Computed values

formula; symmetry; method; result
tetragonal CdZn2S2Se; I-4m2; DFT (LDA); "arithmetic mean of the Voigt and Reuss shear moduli 27.67 GPa; Young's modulus (Voigt–Reuss–Hill average) 73.74 GPa; C11 116.9 GPa; C12 38.71 GPa; C13 62.58 GPa"
cubic indium aluminum arsenide (InAl3As4); P-43m; DFT (PBEsol); enthalpy of formation -0.37 eV per atom